* zinc-blende InP (F-43m), -2.25% uniaxial strain along [001]: PBE+D3 hole mass (harmonic mean over directions) 0.116 m_e, energy relative to the unstrained cell 2.112 meV/atom, uniaxial stress, positive in tension -1.124 GPa; vs observed: unstrained InP (F-43m): hole mass = 0.56 m_e (300 K)
* vacancy-ordered double perovskite Cs2SnCl6 (Fm-3m), at 4.5 GPa: DFT (PBEsol) (remark: doubtful) hole mass (harmonic mean over directions) 1.079 m_e
* CsAu (Pm-3m), +2.4% biaxial strain in the (110) plane, other dimensions held: DFT (PBEsol) hole mass (harmonic mean over directions) 0.161 m_e, energy relative to the unstrained cell 3.864 meV/atom, mean in-plane stress, positive in tension 0.699 GPa
* zinc-blende aluminum arsenide (F-43m), +2% biaxial strain in the (111) plane: DFT (PBEsol) hole mass (harmonic mean over directions) 0.218 m_e, energy relative to the unstrained cell 8.614 meV/atom, mean in-plane stress, positive in tension 2.969 GPa
* strontiofluorite (strontium fluoride), -0.75% biaxial strain in the (110) plane: DFT (PBEsol) (remark: doubtful) hole mass (harmonic mean over directions) 2.077 m_e
* rock-salt barium telluride (Fm-3m), +1.5% uniaxial strain along [110], other dimensions held: WC hole mass (harmonic mean over directions) 0.374 m_e
* zinc-blende ZnSe (F-43m), +1% uniaxial strain along [001]: DFT (PBEsol) hole mass (harmonic mean over directions) 0.215 m_e, energy relative to the unstrained cell 0.310 meV/atom, uniaxial stress, positive in tension 0.503 GPa; vs observed: unstrained ZnSe (zincblende, F-43m): hole mass = 0.6 m_e
* Cs3RbH4 (Pm-3m): DFT (r2SCAN) hole mass (harmonic mean over directions) 0.693 m_e, highest zone-centre vibration of the computed cell 524.3 cm⁻¹, energy of mixing from CsH and RbH in the Fm-3m structure 8.99 meV/atom
* GaInN2 (R-3m): DFT (r2SCAN) hole mass (harmonic mean over directions) 0.607 m_e
* wurtzite AlN (P63mc), -1% biaxial strain in the (0001) plane: WC hole mass (harmonic mean over directions) 0.769 m_e
* NaNCO (R3m), +1.5% biaxial strain in the (0001) plane: DFT (r2SCAN) hole mass (harmonic mean over directions) 2.396 m_e, energy relative to the unstrained cell 0.617 meV/atom, mean in-plane stress, positive in tension 0.653 GPa
* GaAl2P2Sb (I-4m2): DFT (PBEsol) (remark: doubtful) hole mass (harmonic mean over directions) 0.224 m_e
* rock-salt PbSe (Fm-3m), +2.4% uniaxial strain along [001]: DFT (PBE) hole mass (harmonic mean over directions) 0.131 m_e, energy relative to the unstrained cell 5.322 meV/atom, uniaxial stress, positive in tension 2.327 GPa; vs observed: unstrained PbSe (Fm-3m): hole mass = 0.34 m_e (weighted average)
* half-Heusler HfPtGe (F-43m): DFT (r2SCAN) hole mass (harmonic mean over directions) 0.310 m_e
* AlGa2N4Sc (Cmmm): DFT (PBEsol) (remark: doubtful) hole mass (harmonic mean over directions) 0.417 m_e
* delafossite copper indium oxide (R-3m): DFT (PBEsol) (remark: doubtful) hole mass (harmonic mean over directions) 3.215 m_e